Simulation summary

m-HfO2, nitrogen-for-oxygen substitution neighboring a scandium-for-hafnium substitution (NO–ScHf), charge -1, spin 1/2, on the O site with 4 Hf at a mean 2.20 Å, about C1 symmetry, nucleus: O with 4 Hf at 2.12 to 2.29 Å, 2.61 Å from the atom with the most spin by HSE06 (remark: this charge is never the stable one) -> smallest-magnitude principal value of the ¹⁷O hyperfine tensor -6.36 MHz, ¹⁷O principal hyperfine coupling constant (middle by magnitude) -6.45 MHz, principal component of A(¹⁷O) with the largest absolute value -19.2 MHz, core-polarisation term of the isotropic ¹⁷O HFCC 3.21 MHz